Computed values

Q: What does BEEF-vdW give for MgHfRuPt intermetallic (F4̄3m)?
A: The formation energy is -0.75 eV atom⁻¹.

Task: estimate the PET-OMat-S (machine-learned potential) result for Ag₃PdAuSn intermetallic (P1).
Answer: formation energy -0.15 eV atom⁻¹

Q: What does MACE-MPA-0 (machine-learned potential) give for the cobalt zinc silicide Co₂ZnSi₂ (P4/mbm)?
A: The formation energy is -0.31 eV atom⁻¹.

Task: estimate the HSE06 result for TaPd intermetallic (P4/nmm) (remark: doubtful: it includes the strain energy of another functional's geometry).
Answer: formation energy -0.50 eV atom⁻¹